Simulation summary

[HSE06 + spin-orbit coupling] CdSiP2 in I-42d, mobile holes (h⁺): thermopower S with 1e+18 carriers/cm³ at 900 K = 729 uV/K, thermopower S with 1e+19 carriers/cm³ at 900 K = 531 uV/K, thermopower S with 1e+20 carriers/cm³ at 900 K = 340 uV/K, thermopower S with 1e+21 carriers/cm³ at 900 K = 166 uV/K
[r2SCAN+rVV10] NH4K5Zn4Sn5S17 in I-4m2 (remark: has imaginary modes): max. phonon frequency = 3437 cm⁻¹, highest Γ-point LO phonon wavenumber = 3437 cm⁻¹
[r2SCAN meta-GGA] CuSnSbS4 in Imma: average vibrational frequency of the copper atoms = 108 cm⁻¹, average vibrational frequency of the tin atoms = 118 cm⁻¹, average vibrational frequency of the antimony atoms = 106 cm⁻¹, average vibrational frequency of the sulfur atoms = 219 cm⁻¹
[r2SCAN meta-GGA] AgGaSeS in Cc: static dielectric constant = 9.9